Calculated properties

[DFT (LDA)] BrClNa2 in R-3m, #166, (11-20) facet, 4.0-Å-thick slab: electron affinity (EA) = 2.4 eV
[DFT-PBE] AlHf3N in Cmcm, #63: N(E) within ~0.4 eV of EF = 0.499 states/eV per atom
[DFT-r2SCAN] cadmium carbonate in Pnma, #62: electron effective mass = 0.59 m_e
[HSEsol] BMgO3Rb in P63/mmc, #194, neutral Rb vacancy, 36 atoms/cell: computed max. energy gap near EF = 5.368 eV, computed HOMO-LUMO gap = 0.031 eV, total magnetization of the cell = 0.992 Bohr magnetons, largest atomic spin magnetic moment = 0.099 Bohr magnetons